DFT results

With HLE17, we obtain for triclinic AlZn2SbSO5 in P1 (remark: doubtful) a direction-averaged hole mass m_h (harmonic mean) of 1.213 m₀. Calculations on LiMgSeCl in R3m with PBEsol (remark: doubtful) yield a direction-averaged hole mass m_h (harmonic mean) of 0.608 m₀. Calculations on tetragonal CaZn4S5 in I-4m2 with TASK yield a direction-averaged hole mass m_h (harmonic mean) of 0.899 m₀. Calculations on rhombohedral ordered Mg0.5Cd0.5O in R3m with HLE17 (remark: doubtful) yield a direction-averaged hole mass m_h (harmonic mean) of 1.121 m₀. With HSE06, we obtain for monoclinic ordered SrMgSi0.75Ge0.25 in Pm a direction-averaged hole mass m_h (harmonic mean) of 0.245 m₀ and a ΔH_mix relative to SrMgSi (Pnma) and SrMgGe (Pnma) of 0.149 meV/atom. With r²SCAN+SOC, we obtain for FrK3Br4 in Cmmm (remark: doubtful) a direction-averaged hole mass m_h (harmonic mean) of 1.369 m₀. With optPBE-vdW, we obtain for monoclinic Li2PbGeTe3Se in Cm a direction-averaged hole mass m_h (harmonic mean) of 0.515 m₀. Calculations on tetragonal CaNbNO2 in P4mm with SCAN+rVV10 yield a direction-averaged hole mass m_h (harmonic mean) of 0.662 m₀.